Computed values

Crystal & Symmetry & Case & Functional & Remark & Result \\
\hline
CaNiAl & Pbcm & - & HSE06 & doubtful: it includes the strain energy of another functional's geometry & formation energy -0.39 eV per atom \\
La$_{2}$CrGa$_{6}$(110) slab & #225 & 9.4 Å film & PBEsol+DMFT & not the ground state & largest long-lived d-shell local moment in the paramagnetic state 4.399 μ_B; largest instantaneous d-shell magnetic moment 4.478 μ_B \\
Nb$_{2}$W$_{5}$(0001) slab & #166 & 12.9 Å film & r2SCAN & - & DOS within ~0.2 eV of E$_{F}$ 0.633 states/eV per atom \\
Cs2RbGaF6 & Fm-3m & (110) surface, 9.7 Å film & r2SCAN+rVV10+SOC & doubtful: it includes the strain energy of another functional's geometry & specific surface energy 0.46 J/m² \\
BaMg$_{4}$Ge$_{3}$ & #123 & neutral native Ge interstitial (Ge$_{i}$), 32-atom cell, from the pure elements & BEEF-vdW & doubtful: it includes the strain energy of another functional's geometry & defect formation energy 1.15 eV \\
Fe$_{4}$PtNi & - & (110) slab, about 8 Å thick (on the ordered crystal's own axes), with Ru for the outermost Fe & HSEsol & - & net spin moment 1.42 Bohr magnetons per atom \\
Tm & - & (001) slab, about 8 Å thick, with Y for the outermost Tm & LDA (VWN) & doubtful & net spin moment 0.20 Bohr magnetons per atom \\
Hf$_{2}$VTe$_{6}$ & #12 & free-standing 2D crystal, 2 layers & rVV10 & doubtful & DOS within ~0.2 eV of E$_{F}$ 0.527 states/eV per atom \\
Y2ZrN3 & P-3m1 & (10-10) surface, 5.8 Å film & r2SCAN & - & mean NN distance 2.151 Å; separation of the film's two opposite outermost atomic planes 4.526 Å; shortest nearest-neighbor distance 2.036 Å \\
Fe2Ir3Zn & P4/mmm & (110) surface, 7.6 Å film & MVS & doubtful & WF 4.84 eV \\
BaPdGe & P213 & - & PBEsol & without LO-TO splitting & top zone-centre optical mode 239 1/cm \\
Li$_{2}$Ti$_{3}$O$_{7}$ & #11 & - & r2SCAN & - & a 7.535 Å; length of lattice vector b 3.728 Å; cell parameter along the c axis 9.362 Å \\